| Compound | System | Functional | Remark | Result |
|---|---|---|---|---|
| RuCl2(CO)3* → RuCl(CO)3* + Cl* on Ru(0001) precovered with 11.8 Si/nm² | periodic surface cell of 1.02 square nanometres | RPBE//rev-vdW-DF2 | the layer has a lower arrangement that the search missed; an earlier saddle may be higher | energy of the transition state relative to the gas-phase reactant -1.90 eV; energy of the transition state less that on the clean surface, both relative to the gas 0.78 eV |
| the reaction Co(CO)3(NO)* → Co(CO)2(NO)* + CO* on Co/Si-terminated CoSi2(110) | - | RPBE//rev-vdW-DF2 | the barrier may be far too high, as the path may not begin at the reactant's lowest pose; it probably has a faster way to split; the saddle is mainly another motion than the bond's breaking | energy of the transition state relative to the gas-phase reactant -0.21 eV |
| SiHCl3* dissociation to SiCl3* + H* on the (10-12) face of Si-terminated NbSi2 carrying 3.9 N(CH3)2 per nm² | periodic surface cell of 1.53 square nanometres | RPBE//rev-vdW-DF2 | the surface itself rearranges; the barrier may be too low, as DFT didn't follow the whole path | energy of the transition state relative to the gas-phase reactant 1.66 eV |
| elementary step CH3OH* → CH3* + OH* over Mo(110) in the presence of 1.7 preadsorbed C6H6 species per nm² | periodic surface cell of 1.75 square nanometres | RPBE//rev-vdW-DF2 | the program warned about an electronic state; any barrier to entering the layer is left out | energy of the transition state relative to the gas-phase reactant 0.99 eV |
| dissociation of adsorbed SiH2I2 into adsorbed SiH2I and I on Br-covered, Si-terminated tetragonal MoSi2(112) (6.5 Br nm⁻²) | periodic surface cell of 1.24 square nanometres | RPBE//rev-vdW-DF2 | the layer has a lower arrangement that the search missed; the barrier may be too high, as the path starts above the reactants' lowest state; the surface itself rearranges; the layer rearranges into a higher form than its reference, and a lower one may exist | energy of the transition state relative to the gas-phase reactant 3.54 eV |
| the reaction O2* → 2 O* on Ir(211) precovered with 1.6 hfac per nm² | 1.82 nm² cell, hfac: hexafluoroacetylacetonate | r2SCAN+rVV10//rev-vdW-DF2 | the same calculation in rev-vdW-DF2 missed its lab check on clean surfaces' barriers; any barrier to entering the layer is left out | energy of the transition state relative to the gas-phase reactant -2.74 eV |
| TaI5* dissociation to TaI4* + I* on the (110) face of Al-terminated Al3Ta carrying 7.2 CH3 per nm² | periodic surface cell of 1.4 square nanometres | RPBE//rev-vdW-DF2 | the layer has a lower arrangement that the search missed; the layer rearranges into a higher form than its reference, and a lower one may exist; any barrier to entering the layer is left out; only an estimate, as no saddle converged | energy of the transition state relative to the gas-phase reactant 1.03 eV |
| cleavage of the Al–EtCp bond in adsorbed Al(N(CH3)2)2(EtCp) to give Al(N(CH3)2)2* + EtCp* on Ni2Al3(10-11), Al-terminated | - | rev-vdW-DF2 | this method missed its lab check | energy of the transition state relative to the gas-phase reactant -2.90 eV |
| reaction Co(iPr-amd)2* → Co(CH3CH(CH3)NC(CH3)NC(CH3)CH3)(iPr-amd)* + H* on Co/Si-terminated CoSi(100) precovered with 3.8 I per nm² | 1.56 nm² cell, iPr-amd: N,N'-diisopropylacetamidinate | rev-vdW-DF2 | this method missed its lab check on clean surfaces' barriers; the program warned about an electronic state; the search may have missed a lower arrangement of the layer; any barrier to entering the layer is left out | energy of the transition state relative to the gas-phase reactant -1.18 eV |
| the reaction Rh(EtCp)(cod)* → Rh(cyclo[CH2CH2CHCHCH2CHCHCH])(EtCp)* + H* on Rh(111) precovered with 5.7 CO per nm² | 1.57 nm² cell, cod: 1,5-cyclooctadiene | optB88-vdW//rev-vdW-DF2 | the same calculation in rev-vdW-DF2 missed its lab check on clean surfaces' barriers; the barrier may be too high, as the path starts above the reactants' lowest state; any barrier to entering the layer is left out | energy of the transition state relative to the gas-phase reactant -1.84 eV |
| the reaction Ni(Me-amd)2* → Ni(Me-amd)* + Me-amd* on Ni/Si-terminated NiSi(111) precovered with 2.6 Si per nm² | 1.54 nm² cell, Me-amd: N,N'-dimethylacetamidinate | RPBE//rev-vdW-DF2 | - | energy of the transition state relative to the gas-phase reactant -2.19 eV; energy of the transition state less that on the clean surface, both relative to the gas 0.02 eV |
| TaF5* → TaF4* + F* on Ta-precovered, Si-terminated TaSi2(10-12) (17.7 Ta/nm²) | periodic surface cell of 1.53 square nanometres | optB88-vdW//rev-vdW-DF2 | the same calculation in rev-vdW-DF2 missed its lab check on clean surfaces' barriers; the layer has a lower arrangement that the search missed; the surface itself rearranges; a lower path, on which other bonds change too, may exist | energy of the transition state relative to the gas-phase reactant -4.31 eV; energy of the transition state less that on the clean surface, both relative to the gas -3.91 eV |
| reaction Ru(dmbd)(CO)3* → Ru(CO)3* + dmbd* on Al-terminated RuAl(100) precovered with 14.9 Al per nm² | 1.61 nm² cell, dmbd: 2,3-dimethylbutadiene | optB88-vdW//rev-vdW-DF2 | the same calculation in rev-vdW-DF2 missed its lab check on clean surfaces' barriers; the barrier may be far too high, as the path may not begin at the reactant's lowest pose; the layer is metastable; only an estimate, as no saddle converged; further bonds break past the saddle | energy of the transition state relative to the gas-phase reactant -0.95 eV |
| reaction AlH(CH3)2* → AlH(CH3)* + CH3* on the Al/Ir termination of IrAl(110) precovered by PF3 at 2.9 per nm² | periodic surface cell of 1.02 square nanometres | optB88-vdW//rev-vdW-DF2 | the same calculation in rev-vdW-DF2 missed its lab check on clean surfaces' barriers; the layer rearranges into a higher form than its reference, and a lower one may exist | energy of the transition state relative to the gas-phase reactant -2.17 eV |
| reaction Cu(P(CH3)3)(Cp)* → Cu(P(CH3)3)* + (Cp)* on Al/Cu-terminated θ-CuAl2(101) | - | rev-vdW-DF2 | this method missed its lab check; the saddle has no imaginary mode on a rigid slab | energy of the transition state relative to the gas-phase reactant -1.66 eV |
| SiH3CH3* dissociation to SiH2CH3* + H* on the (111) face of Si-terminated NiSi2 carrying 7.8 CO per nm² | periodic surface cell of 1.15 square nanometres | r2SCAN+rVV10//rev-vdW-DF2 | the same calculation in rev-vdW-DF2 missed its lab check on clean surfaces' barriers; the layer has a lower arrangement that the search missed; the surface itself rearranges; the layer is metastable | energy of the transition state relative to the gas-phase reactant 0.13 eV |